First-principles data

r²SCAN+rVV10 predicts that monoclinic C₅H₁₁Cl₂N₃ [#4] has an elastic modulus c44 of 9.8 GPa, an elastic modulus c55 of 9.6 GPa, an elastic modulus c66 of 7.9 GPa, an elastic modulus c15 of -4.2 GPa, an elastic modulus c25 of -1.7 GPa and an elastic modulus c35 of -6.5 GPa.
r²SCAN+U predicts that monoclinic SrMn(AsO₄)₂ [#12] has an elastic modulus c46 of -18.2 GPa.
DFT (r2SCAN) gives orthorhombic La₂UN₄ [#55] an elastic modulus c44 of 88.7 GPa, an elastic modulus c55 of 35.9 GPa and an elastic modulus c66 of 71.9 GPa.
r²SCAN+rVV10 gives triclinic Cs₄Fe₂S₅ [#2] an elastic modulus c11 of 24.7 GPa, an elastic modulus c12 of 18.8 GPa, an elastic modulus c13 of 12.8 GPa, an elastic modulus c22 of 39.9 GPa, an elastic modulus c23 of 17.3 GPa and an elastic modulus c33 of 37.5 GPa.
DFT (r2SCAN) predicts that tetragonal LaRuGe₂Si [#107] has an elastic modulus c11 of 191 GPa, an elastic modulus c12 of 57.4 GPa, an elastic modulus c13 of 73.1 GPa, an elastic modulus c33 of 180 GPa, an elastic modulus c44 of 55.7 GPa and an elastic modulus c66 of 53.7 GPa.
DFT (r2SCAN) gives TiPd2Zn [I4/mmm] an elastic modulus c11 of 207 GPa, an elastic modulus c12 of 165 GPa, an elastic modulus c13 of 143 GPa, an elastic modulus c33 of 245 GPa, an elastic modulus c44 of 81.6 GPa and an elastic modulus c66 of 128 GPa.
DFT (r2SCAN) gives orthorhombic Li₄SiO₄ [#63] an elastic modulus c11 of 186 GPa, an elastic modulus c12 of 50.3 GPa, an elastic modulus c13 of 59.6 GPa, an elastic modulus c22 of 177 GPa, an elastic modulus c23 of 57.4 GPa and an elastic modulus c33 of 185 GPa.
DFT (r2SCAN) predicts that trigonal Pd₂Au₇ [#162] has an elastic modulus c11 of 206 GPa, an elastic modulus c12 of 141 GPa, an elastic modulus c13 of 135 GPa, an elastic modulus c33 of 219 GPa, an elastic modulus c44 of 26.5 GPa and an elastic modulus c15 of 11.8 GPa.
r²SCAN+rVV10 gives monoclinic La₆Sb₅P [#12] an elastic modulus c46 of 18.8 GPa.
DFT (r2SCAN) predicts that tetragonal Sr₂Au₃InGa₄ [#115] has an elastic modulus c11 of 114 GPa, an elastic modulus c12 of 34.3 GPa, an elastic modulus c13 of 61.4 GPa, an elastic modulus c33 of 106 GPa, an elastic modulus c44 of 33.0 GPa and an elastic modulus c66 of 21.6 GPa.
DFT (r2SCAN) predicts that monoclinic Y₅Ta₂O₁₂ [#12] has an elastic modulus c46 of 8.5 GPa.
DFT (r2SCAN) gives orthorhombic AuScO₃ [#65] an elastic modulus c11 of 191 GPa, an elastic modulus c12 of 137 GPa, an elastic modulus c13 of 78.7 GPa, an elastic modulus c22 of 277 GPa, an elastic modulus c23 of 122 GPa and an elastic modulus c33 of 338 GPa.
DFT (r2SCAN) gives monoclinic Ca₂AuGe [#11] an elastic modulus c44 of 32.7 GPa, an elastic modulus c55 of 22.3 GPa, an elastic modulus c66 of 28.9 GPa, an elastic modulus c15 of -5.4 GPa, an elastic modulus c25 of -0.9 GPa and an elastic modulus c35 of -3.4 GPa.
DFT (r2SCAN) predicts that orthorhombic Ca₄CuAg₃ [#25] has an elastic modulus c44 of 22.8 GPa, an elastic modulus c55 of 17.7 GPa and an elastic modulus c66 of 22.2 GPa.
DFT (r2SCAN) predicts that YPd6Si4 [P-6m2] has an elastic modulus c11 of 244 GPa, an elastic modulus c12 of 134 GPa, an elastic modulus c13 of 141 GPa, an elastic modulus c33 of 232 GPa and an elastic modulus c44 of 64.6 GPa.
DFT (r2SCAN) gives cubic Y₇S₈ [#225] an elastic modulus c11 of 205 GPa, an elastic modulus c12 of 24.8 GPa and an elastic modulus c44 of 37.3 GPa.
r²SCAN+rVV10 gives triclinic C₁₇H₁₂ClNO [#2] an elastic modulus c45 of 2.9 GPa, an elastic modulus c46 of 0.4 GPa and an elastic modulus c56 of 0.7 GPa.
DFT (r2SCAN) gives hexagonal Sc₃RuAl₃Ge₂ [#189] an elastic modulus c11 of 202 GPa, an elastic modulus c12 of 47.7 GPa, an elastic modulus c13 of 75.3 GPa, an elastic modulus c33 of 208 GPa and an elastic modulus c44 of 98.2 GPa.
DFT (r2SCAN) predicts that tetragonal VNi₅In [#123] has an elastic modulus c11 of 223 GPa, an elastic modulus c12 of 137 GPa, an elastic modulus c13 of 125 GPa, an elastic modulus c33 of 234 GPa, an elastic modulus c44 of 78.6 GPa and an elastic modulus c66 of 117 GPa.
DFT (r2SCAN) predicts that minrecordite (CaZn(CO₃)₂) has an elastic modulus c15 of -14.1 GPa.
DFT (r2SCAN) gives cubic Ni₂CuSb [#225] an elastic modulus c11 of 174 GPa, an elastic modulus c12 of 166 GPa and an elastic modulus c44 of 88.0 GPa.
r²SCAN+rVV10 predicts that monoclinic C₆H₄BrNO₂Pb [#15] has an elastic modulus c44 of 11.2 GPa, an elastic modulus c55 of 8.7 GPa, an elastic modulus c66 of 13.0 GPa, an elastic modulus c15 of -3.1 GPa, an elastic modulus c25 of -5.8 GPa and an elastic modulus c35 of -1.5 GPa.
DFT (r2SCAN) gives Ca2ZrNbN4 [P2/m] an elastic modulus c46 of 9.9 GPa.
r²SCAN+U gives triclinic Ca₂FeWO₆ [#1] an elastic modulus c11 of 263 GPa, an elastic modulus c12 of 133 GPa, an elastic modulus c13 of 96.0 GPa, an elastic modulus c22 of 240 GPa, an elastic modulus c23 of 88.4 GPa and an elastic modulus c33 of 122 GPa.
DFT (r2SCAN) predicts that monoclinic BaAgMgF₆ [#12] has an elastic modulus c44 of 25.8 GPa, an elastic modulus c55 of 32.9 GPa, an elastic modulus c66 of 28.5 GPa, an elastic modulus c15 of -3.3 GPa, an elastic modulus c25 of -4.7 GPa and an elastic modulus c35 of -1.6 GPa.
r²SCAN+rVV10 predicts that Y4AuTe2Se [P2/m] has an elastic modulus c46 of 20.7 GPa.
DFT (r2SCAN) predicts that tetragonal SrNbO₃ [#127] has an elastic modulus c11 of 266 GPa, an elastic modulus c12 of 123 GPa, an elastic modulus c13 of 120 GPa, an elastic modulus c33 of 370 GPa, an elastic modulus c44 of 72.7 GPa and an elastic modulus c66 of 138 GPa.
r²SCAN+rVV10 predicts that monoclinic Sn₄SiS₆ [#9] (remark: elastically unstable) has an elastic modulus c46 of 7.1 GPa.
DFT (r2SCAN) gives RbPO3 [P21/c] an elastic modulus c46 of 10.7 GPa.
DFT (r2SCAN) predicts that triclinic Zr₃V₄Fe₂ [#2] has an elastic modulus c24 of 10.3 GPa, an elastic modulus c25 of -4.9 GPa, an elastic modulus c26 of -1.9 GPa, an elastic modulus c34 of -4.7 GPa, an elastic modulus c35 of 3.2 GPa and an elastic modulus c36 of 4.9 GPa.
DFT (r2SCAN) gives Sc2Ga2Te [R-3m] an elastic modulus c11 of 162 GPa, an elastic modulus c12 of 42.3 GPa, an elastic modulus c13 of 42.2 GPa, an elastic modulus c33 of 112 GPa, an elastic modulus c44 of 53.1 GPa and an elastic modulus c14 of -17.3 GPa.
r²SCAN+rVV10 predicts that LaAuBi2 [I4/mmm] has an elastic modulus c11 of 99.2 GPa, an elastic modulus c12 of 47.8 GPa, an elastic modulus c13 of 57.7 GPa, an elastic modulus c33 of 76.9 GPa, an elastic modulus c44 of 23.2 GPa and an elastic modulus c66 of 38.4 GPa.